Compound & Case & Theory & Remark & Result \\
\hline
hydrogen interstitial defect in a-In-Si-O, In/Si = 5/1 & 155-atom cell, configuration 3, Fermi energy at the conduction band edge, ½H$_{2}$ reference & HSE06 (relaxed in HSE06) & a learned potential made the glass; not checked against measurements; includes a lasting rearrangement of the glass & formation energy at the most stable site (charge -1, as a hydroxyl beside two trapped electrons) -0.59 eV \\
2H-aluminum nitride & ruthenium at the aluminum position, charge -1, spin 1, about C3v symmetry, nucleus: Al with 4 N at 1.88 to 1.90 Å, 5.41 Å from the atom with the most spin, mean of 3 alike & HSE06 & the ground state is unsure; the isotropic part lacks core polarization & principal ²⁷Al hyperfine value (smallest in size) 0.78 MHz; principal ²⁷Al hyperfine value (middle in size) 0.78 MHz; principal ²⁷Al hyperfine value (largest in size) 1.24 MHz \\